Q: What does rev-vdW-DF2 give for loss of one H atom from adsorbed CH2NH to the surface, forming CHNH* and H*, on Si-terminated MoSi2(112) in the tetragonal phase (remark: not checked against measurements)?
A: The energy change of the surface reaction, each species adsorbed on its own is 0.31 eV.

Q: What does RPBE//r2SCAN+rVV10 give for the etch step H(g) → H (on its neighbour Ge), with the surface's Ge-Ge parted (the first reaction of H• near the Si-Ge back bond of (*Ge)(*Si)SiH2; once the site has reacted with 1 H2) on Si0.5Ge0.5(100)-(2×1), with one H on each dimer atom (at a site where one Ge atom starts bonded to Si at 2.39, Ge at 2.43, Ge at 2.44, Ge at 2.45 Å, 1.22 nm² cell) (remark: not checked against measurements; one random arrangement of the alloy)?
A: The energy of the product relative to the separated reactants is -0.82 eV.